DFT results

Formula	Symmetry	Case	Functional	Remark	Calculated energy band gap [eV]
CaRuCuSi2	-	film, in (100) orientation,, ≈8 Å thick, Ca → La substitution at the outermost Ca sites	HSE12s	-	0.00
SrNi2In2	No. 12	-	WC	-	0.00
(101)-oriented Sc3GeN surface	No. 127	3.5 Å thick layer	HSE06 hybrid DFT	-	0.44
(100)-oriented YInSe3 surface	No. 11	13.9 Å thick layer	HSE12	-	2.88
Bi5SbS2Te7	No. 8	2D slab, 1L	vdW-DF2	-	0.97
Sc5SnBi4	I4/m	(110) surface, 13.2 Å film	HSE06 hybrid DFT	-	0.00
Rh6Zn5B	No. 71	-	HSE06 hybrid DFT	-	0.00
(11-20)-oriented SrLaIr2Ga2 surface	No. 164	6.4 Å thick layer	r2SCAN+rVV10+SOC	-	0.00
Cd2STe	Pmc21	-	HISS+SOC	-	1.73
(11-20)-oriented HgIn4P4S surface	No. 160	8.3 Å thick layer	N12-SX	-	2.17
(100)-oriented SrCa2Zn2 surface	No. 65	6.6 Å thick layer	HSE06 hybrid DFT	-	0.00
RbLiCd3O4	Cm	(010) surface, 5.5 Å film	r2SCAN meta-GGA	-	1.25
(010)-oriented ordered Sn0.5Ge0.5Se0.5Te0.5 surface	No. 160	8.3 Å thick layer	HISS	-	1.13
(110)-oriented FeCo5 surface	No. 123	5.2 Å thick layer	PBEsol+DMFT	-	0.00
(11-20)-oriented Mg2PbS3 surface	No. 164	3.8 Å thick layer	HSE06 hybrid DFT	-	3.55
Mo4Mn5CrFe2	C2/m	-	HSE06 hybrid DFT	-	0.00
(110)-oriented Mg4RhNi surface	No. 123	8.8 Å thick layer	HSEsol	-	0.00
Sr2Cu3O5	No. 65	-	BLYP	-	0.00
Ti2Sn3SSe9	No. 8	-	HSE06+D3(BJ)	-	0.00
(11-20)-oriented Mg2Pb2SnS5 surface	No. 160	3.9 Å thick layer	HSE06 hybrid DFT	-	3.09
LaYNiCu	Amm2	(110) surface, 8.5 Å film	r2SCAN meta-GGA	-	0.00
(10-11)-oriented Au3AgSn3 surface	No. 148	12.9 Å thick layer	HISS	-	0.00
(010)-oriented FePtCu surface	No. 44	9.1 Å thick layer	HSE06 hybrid DFT	-	0.00
(100)-oriented SrCuNiF6 surface	No. 5	5.4 Å thick layer	HSE06 hybrid DFT	doubtful: two programs disagree under PBEsol	4.50